Within LDA, β-PbO (Pbcm, orthorhombic) (initially orthorhombic Pca2_1) (remark: doubtful: it includes the strain energy of another functional's geometry) is found to have a total energy with respect to the Pbcm structure of -0.020 meV per atom.